DFT results

Within r²SCAN+rVV10, the band of the Si-O stretch of OH bonded to Si (mixed with the bend of OH bonded to Si; motion of the slab's own bonds; the lower in wavenumber of 2 such; 3 modes per cell) at the reacting site before the step Al-O-H* + HfCl4 → Al-O-HfCl3* + HCl (earlier: AlMe3 monomer binds at O-H and loses Me as CH4, then H2O replaces the grafted group's Me with OH, releasing CH4 (twice)) on α-cristobalite SiO$_{2}$(101) with a single-silanol density of 4.9 nm⁻² (cell area 1.6 nm²) (remark: such values missed their lab check in r2SCAN+rVV10) is found to have a harmonic wavenumber of the lowest mode in the band of 899 cm-1, a maximum harmonic wavenumber among the band's modes of 929 cm-1, a harmonic frequency ω seen with the IR field perpendicular to the surface plane of 920 cm-1 and a band position (harmonic, electric vector parallel to the surface) of 913 cm-1.